Calculated properties

1. HfZr2Pt9 (space group P4/mmm): r2SCAN meta-GGA ΔH$_f$ -1.12 eV atom⁻¹
2. ReAlGe (space group I4mm): r2SCAN meta-GGA ΔH$_f$ -0.26 eV atom⁻¹
3. La$_3$Ag$_2$Al (space group P-3m1): r2SCAN meta-GGA ΔH$_f$ -0.30 eV atom⁻¹
4. ScRh5In4 (space group P4/mmm): r2SCAN meta-GGA ΔH$_f$ -0.65 eV atom⁻¹
5. FeThCl6 (space group C2/c): r2SCAN+U+rVV10 ΔH$_f$ -1.94 eV atom⁻¹
6. CeZn3 (space group Cmcm): r2SCAN meta-GGA ΔH$_f$ -0.33 eV atom⁻¹
7. MgZr9In2 (space group P4/mmm): r2SCAN meta-GGA ΔH$_f$ -0.19 eV atom⁻¹
8. Sr$_2$YAgSe$_4$ (space group P2/m): r2SCAN+rVV10 ΔH$_f$ -1.84 eV atom⁻¹
9. ordered Mg$_{0.8}$Zn$_{0.2}$ (space group I4/m): r2SCAN meta-GGA ΔH$_f$ 0.01 eV atom⁻¹
10. Co2S3 (space group R-3): r2SCAN meta-GGA ΔH$_f$ -0.46 eV atom⁻¹ [experimental value: Co2S3 (phase not stated): formation enthalpy -51 kcal/mol (298 K)]
11. Hf2PdZnGe2 (space group Pmc2_1): r2SCAN meta-GGA ΔH$_f$ -0.62 eV atom⁻¹
12. VPdAl2 (space group P4/mmm): r2SCAN meta-GGA ΔH$_f$ -0.58 eV atom⁻¹
13. KAc2CuO5 (space group P4/mbm): r2SCAN meta-GGA ΔH$_f$ -2.51 eV atom⁻¹
14. VW$_3$(PO$_4$)$_6$ (space group P1): r2SCAN+U ΔH$_f$ -2.38 eV atom⁻¹
15. Cr$_2$IrTe$_6$ (space group C2/m): r2SCAN+rVV10 ΔH$_f$ -0.32 eV atom⁻¹
16. Rb$_2$SrZn$_2$O$_4$ (space group C2/m): r2SCAN meta-GGA ΔH$_f$ -1.80 eV atom⁻¹
17. TaVMoO6 (space group P-31c): r2SCAN+U ΔH$_f$ -2.58 eV atom⁻¹
18. Cs$_4$AmO$_6$ (space group R-3c): r2SCAN meta-GGA ΔH$_f$ -1.77 eV atom⁻¹
19. ZrI$_2$Br (space group Ama2): r2SCAN+rVV10 ΔH$_f$ -1.26 eV atom⁻¹
20. Ga$_2$SnSb (space group I-42d): r2SCAN+rVV10 ΔH$_f$ 0.00 eV atom⁻¹
21. CsCuCl2 (space group R-3m): r2SCAN+rVV10 ΔH$_f$ -1.37 eV atom⁻¹
22. CoRh$_2$Zn (space group P4/mmm): r2SCAN meta-GGA ΔH$_f$ -0.22 eV atom⁻¹
23. Mg5Pt (space group P-62m): r2SCAN meta-GGA ΔH$_f$ -0.33 eV atom⁻¹
24. Cs$_3$Ca$_2$I$_2$Br$_5$ (space group I4/mmm): r2SCAN+rVV10 ΔH$_f$ -2.13 eV atom⁻¹
25. CsLaMgSe3 (space group Cmcm): r2SCAN+rVV10 ΔH$_f$ -1.86 eV atom⁻¹
26. Mg$_2$ZrIn$_4$ (space group I4/mmm): r2SCAN meta-GGA ΔH$_f$ -0.27 eV atom⁻¹
27. RbTmHgTe$_3$ (space group Cmcm): r2SCAN+rVV10 ΔH$_f$ -1.14 eV atom⁻¹
28. Gd$_2$CoSiI$_2$ (space group P3m1): r2SCAN+rVV10 ΔH$_f$ -1.13 eV atom⁻¹
29. Cs$_2$SeI$_4$ (space group I4/mmm): r2SCAN+rVV10 ΔH$_f$ -1.01 eV atom⁻¹
30. Ba2ScTaSe6 (space group Fm-3m): r2SCAN+rVV10 ΔH$_f$ -1.71 eV atom⁻¹
31. Ac2GeMoO8 (space group I-4): r2SCAN meta-GGA ΔH$_f$ -2.87 eV atom⁻¹
32. NiPdCuAu (space group I-4m2): r2SCAN meta-GGA ΔH$_f$ -0.02 eV atom⁻¹